| formula | symmetry | measured | functional | remark | enthalpy of formation [eV/atom] |
|---|---|---|---|---|---|
| Ti₇Ir | Fmmm | - | r²SCAN | - | -0.17 |
| Cu₆LaAs₂ | P4/mmm | - | mBEEF | doubtful: it includes the strain energy of another functional's geometry | -0.39 |
| BeNaKGeCl₆ | R3 | - | rSCAN | doubtful: it includes the strain energy of another functional's geometry | -1.61 |
| Ti₂Ca₂O₅ | P4/mmm | - | LDA | - | -3.29 |
| MoCrTi₂ | P4/mmm | - | HSE06 | doubtful: it includes the strain energy of another functional's geometry | 0.04 |
| CoPt3Fe12 | P4/mmm | - | TM | doubtful: it includes the strain energy of another functional's geometry | -0.07 |
| Hf2Zr2NbS10 | P3m1 | - | LDA | doubtful: it includes the strain energy of another functional's geometry | -1.68 |
| Au3Cu2 | R-3m | - | TM | - | 0.05 |
| SnSe | R-3m | SnSe (Pnma): formation enthalpy -88.7 kJ/mol | optPBE-vdW | - | -0.41 |
| Zr₃S₃Se₂Te | P3m1 | - | MS1 | doubtful: it includes the strain energy of another functional's geometry | -1.44 |
| ordered Cd₀.₅Hg₀.₂₅Zn₀.₂₅Te | Cm | - | r²SCAN | - | -0.46 |
| Cr₄N | Pm3̄m | - | LDA | doubtful: it includes the strain energy of another functional's geometry | -0.24 |
| PdFe₅Cu₂ | Imm2 | - | PBEsol | - | 0.16 |
| ordered TiBr₂.₅Cl₀.₅ | Amm2 | - | LDA | doubtful: it includes the strain energy of another functional's geometry | -1.61 |
| AlPt₈ | I4/mmm | - | LDA | - | -0.33 |
| Lu3TlC | Pm-3m | - | PBEsol | - | -0.57 |